Simulation summary

HSE run on amorphous Si79Y16La5 oxynitride with 10% N (remark: a learned potential made the glass) finished: computed bandgap with tail states = 4.930 eV
HSE run on amorphous Si66La34 oxynitride with 6% N (remark: a learned potential made the glass) finished: computed bandgap with tail states = 5.025 eV
HSE run on amorphous Al-Si-La-O (cation ratio Al:Si:La = 59:34:7) (remark: a learned potential made the glass) finished: computed bandgap with tail states = 5.620 eV
r²SCAN run on amorphous Al-Si-O (cation ratio Al:Si = 69:31) (remark: a learned potential made the glass) finished: computed bandgap with tail states = 4.277 eV